- HfZr2Ag(110) surface [P4/mmm], 8.9 Å thick film: r²SCAN surface energy per unit area 1.76 J/m2
- Y2Ag2S2TeSe [P1]: HSE06 (remark: doubtful: it includes the strain energy of another functional's geometry) mixing energy relative to YAgSSe and YAgSTe in the P21 structure 5.450 meV/atom
- zinc-blende ZnS [F-43m], W substituting for Zn, 1 in 16: r²SCAN substitution energy E_sub 4.75 eV
- Ga3BP4 [Amm2]: DD-PBE0 calculated largest energy gap near the Fermi level 1.438 eV, calculated ε(lowest unoccupied) − ε(highest occupied) 1.438 eV
- Bi2Pd [Fm-3m], neutral palladium-on-bismuth antisite defect (PdBi), supercell of 24 atoms: SCAN electronic density of states near the Fermi level (within about 0.4 eV) 0.459 states/eV per atom
- Zn5Se3Te2 [R3m], (11-20) surface, 4.1 Å film: PET-OMat-S+D3(BJ) (machine-learned potential) surface energy per unit area 0.40 J/m2
- Ag2HgSiSe3Te [Cm], selenium-site antimony (SbSe) (site 2 of 2), 1 of 12 replaced: r²SCAN a 8.436 Å, b-axis length 8.578 Å, c 7.325 Å, average nearest-neighbor distance at the 4-coordinate dopant site 2.698 Å, relative change in mean atomic volume 0.912 %
- Hg3Zn4Te7 [P1]: r²SCAN a 4.450 Å, b-axis length 9.999 Å, c 10.91 Å
- Ba2Sr7 [P-31m], neutral hydrogen interstitial defect (H_i), supercell of 27 atoms: r²SCAN maximum displacement of a host atom from its unrelaxed position 0.147 Å
- RbAgGaF6 [C2]: GGA-PBEsol formation energy -2.17 eV/atom
- FePdNi2N [P4/mmm], iron-site zinc (ZnFe), 1 of 6 replaced: vdW-DF2 (remark: doubtful: it includes the strain energy of another functional's geometry) substitution energy E_sub -0.01 eV
- Cs2HOCl, (010) film, about 9 Å thick (on the ordered crystal's own axes), with Rb for the outermost Cs: LDA E_vac − E_CBM 1.77 eV
- Li4OsH6 [R-3c], osmium-site rhenium (ReOs), 1 of 4 replaced: LDA total magnetic moment per cell 1 μ_B, maximum spin magnetic moment on a single atom 0.686 μ_B
- InGaSTe [P-6m2], tellurium-site arsenic (AsTe), 1 of 8 replaced: LDA (remark: doubtful) total magnetic moment per cell 0.114 μ_B, maximum spin magnetic moment on a single atom 0.035 μ_B
- MnCd7As16 [C2], middle dopant–dopant configuration: HSE06 total magnetic moment per cell 10 μ_B, maximum spin magnetic moment on a single atom 4.604 μ_B, defect pairing energy (negative when pairing is favourable) -0.015 eV
- Nb3Al8(100) surface [C2/m], 13.8 Å thick film: r²SCAN average nearest-neighbor distance 2.698 Å, film thickness (nucleus to nucleus) 13.03 Å, min. internuclear distance 2.651 Å